First-principles data

Within DFT-r2SCAN, a threefold-coordinated Ga with a dangling bond, bonded to two As and one O, near the interface of Al₂O₃ on the cation-terminated In₀.₅Ga₀.₅As(001) surface (0.3 Å into the In0.5Ga0.5As from interface 2, the lower cation-terminated (001) face of In0.5Ga0.5As against Al2O3) (remark: one site in one model; one charge is only metastable; its depth differs with its charge; the same calculation in HSE06 failed its lab check on Si and SiC) is found to have a transition level above valence band of In0.5Ga0.5As (+1/-1) of 0.78 eV and a transition level above valence band of In0.5Ga0.5As (0/-1) of 0.69 eV.